the lead germanide PbGe (No. 25) (on the lattice of SnGe) was studied in r2SCAN, where its mean nearest-neighbour distance equals 2.608 Å and its mean bond length between the Pb site and its 4 nearest neighbours equals 2.706 Å.
Within r2SCAN, In4PAsSb2 (No. 25) (+1% biaxial strain in the (001) plane, other dimensions held) is found to have a mean nearest-neighbour distance of 2.716 Å, a minimum distance from As to its nearest neighbors of 2.686 Å and a maximum first-shell bond length around arsenic of 2.690 Å.
rutile tin(IV) oxide (-3% biaxial strain in the (110) plane, other dimensions held) was studied in r2SCAN, where its mean nearest-neighbour distance equals 2.012 Å, its minimum distance from Sn to its nearest neighbors equals 1.992 Å and its maximum first-shell bond length around tin equals 2.046 Å.
Within r2SCAN, Li2In (I4/mmm) (on the lattice of Mg2In) is found to have a mean nearest-neighbour distance of 3.000 Å and a mean bond length between the Li site and its 12 nearest neighbours of 3.250 Å.